1. WPt5Zn4 [P4/mmm], (101) surface, 11.0 Å film: HSE03 WF 4.57 eV
2. tetragonal LaNbPO(100) slab [P4/nmm, tetragonal], slab thickness = 8.0 Å: MS0 WF 3.41 eV
3. Pt3Ag2 [R-3m], (10-11) surface, 9.6 Å film: vdW-DF-C09 (remark: doubtful) WF 5.11 eV
4. cubic NbNiCuAl(110) slab [F-43m, cubic], slab thickness = 10.6 Å: MGGAC WF 4.75 eV
5. AlB3As4 [R3m], (11-20) surface, 5.2 Å film: r2SCAN+SOC WF 5.50 eV
6. CaSc4Pd5, (110) film, thickness: approx. 9 Å, indexing: ordered cell, substitution: Sr for outermost Ca: HSE12s WF 3.21 eV
7. Ti3Ru [Immm], (010) surface, 6.7 Å film: HSEsol WF 4.63 eV
8. hexagonal V2AlN(11-20) slab [P6_3/mmc, hexagonal], slab thickness = 7.1 Å: HSEsol WF 3.79 eV
9. Ni2Sn3 [P63/mmc], (0001) surface, 12.4 Å film: TASK WF 3.78 eV
10. La2Y3 [R-3m], (10-11) surface, 9.3 Å film: vdW-DF-cx WF 3.13 eV
11. tetragonal ScHfRuCo(110) slab [P4mm, tetragonal], slab thickness = 4.5 Å: DFT-HSE06 (remark: doubtful) WF 3.85 eV
12. cubic TiRhCoZn(110) slab [F-43m, cubic], slab thickness = 8.3 Å: r2SCAN+rVV10 WF 4.61 eV
13. CaBe2Ge2-type CeNi2As2(100) slab, slab thickness = 8.3 Å: DFT-HSE06 WF 4.13 eV
14. W2Co3Ni3 [R32], (10-10) surface, 3.9 Å film: DFT-PBEsol WF 4.84 eV
15. Ni5Ge [Cmme], (110) surface, 4.0 Å film: HSEsol (remark: doubtful) WF 4.65 eV
16. monoclinic NbWMo(001) slab [C2/m, monoclinic], slab thickness = 9.0 Å: DFT-r2SCAN WF 3.10 eV
17. BaPt2Ga2, (100) film, about 9 Å thick, with Al for the outermost Ga: DFT-PBEsol WF 3.49 eV
18. Y2Rh2In [Immm], (010) surface, 8.7 Å film: DFT-PBEsol WF 3.81 eV
19. tetragonal Ca5Mg4Y(110) slab [P4/mmm, tetragonal], slab thickness = 5.5 Å: HSEsol WF 2.87 eV
20. RuZn2Si [P63/mmc], (10-10) surface, 10.3 Å film: BEEF-vdW WF 4.52 eV
21. Ta5Ga3, (100) film, about 10 Å thick, with aluminum in place of the outermost gallium: DFT-HSE06 WF 4.27 eV
22. trigonal MgLaPd2Ge2(10-10) slab [P-3m1, trigonal], slab thickness = 15.0 Å: v2-sregTM WF 4.41 eV
23. rhombohedral TaNi3(0001) slab [R-3m, rhombohedral], slab thickness = 12.8 Å: r2SCAN+rVV10 WF 5.13 eV
24. 211 MAX phase Hf2AlC(11-20) slab, slab thickness = 6.5 Å: HSE12 WF 3.19 eV
25. Ru4Ni3, (100) film, about 8 Å thick ({221} on the underlying cubic axes), with Ir for the outermost Ru: HISS WF 4.88 eV
26. eta-AuSn4(100) slab [Ccce, orthorhombic], slab thickness = 6.6 Å: DFT-HSE06 WF 4.19 eV
27. monoclinic BaSr4Ca8(110) slab [C2/m, monoclinic], slab thickness = 5.2 Å: DFT-PBEsol WF 2.62 eV
28. orthorhombic CaNiGa2(001) slab [Cmcm, orthorhombic], slab thickness = 6.9 Å: DFT-r2SCAN WF 3.99 eV
29. L12 CrPt3(311) slab [Pm-3m, cubic], slab thickness = 7.0 Å: DFT-HSE06 (remark: doubtful) WF 5.08 eV
30. tetragonal YScCr2O8(100) slab [I-4m2, tetragonal], slab thickness = 10.4 Å: DFT-r2SCAN WF 5.46 eV
31. Mg4Pd2GaAl [P-6m2], (11-20) surface, 6.6 Å film: BEEF-vdW WF 4.15 eV
32. hexagonal Ba2Mg6Sn3(10-10) slab [P-62m, hexagonal], slab thickness = 7.6 Å: HISS (remark: doubtful) WF 3.14 eV